| Crystal | Symmetry | Case | Theory | Remark | Result |
|---|---|---|---|---|---|
| Cr1 Rh4 | I4/m, no. 87 | [100] axis strained uniaxially by +1% | DFT (PBEsol) | - | volume 13.2 Å³ per atom |
| Au1 La2 Li1 O2 Te2 | P-4m2, no. 115 | - | HISS | - | elastic Debye temperature 251.2 K |
| Na2 O1 Te1 Zn1 | P4/mmm, no. 123 | - | DFT (PBEsol) | - | lowest optical phonon at the zone centre (negative if imaginary) -58.77 cm⁻¹; reflectance at 589 nm 24.30 %; refractive index at 589 nm 2.743; extinction coefficient at 589 nm 0.695; refractive index at 193 nm 1.633; extinction coefficient at 193 nm 1.497 |
| Zr3Sc3Ru2Pd4 | I4/mmm | +1.6% biaxial strain in the (110) plane | r2SCAN meta-GGA | without LO-TO splitting | highest zone-center phonon 256 cm⁻¹ |
| Hg4 Mg1 Se4 Te1 | Imm2, no. 44 | - | HISS | - | computed smallest direct gap 0.627 eV |
| Cs1 Na4 Rb3 Se2 Te2 | I4mm, no. 107 | - | DFT-LDA | - | electron effective mass 0.21 electron masses |
| TiMo3 | P4/mmm | - | PET-OMAD-S (machine-learned potential) | - | formation energy -0.11 eV per atom |
| DyIrSi3 | I4mm | - | r2SCAN meta-GGA | - | formation energy -0.84 eV per atom |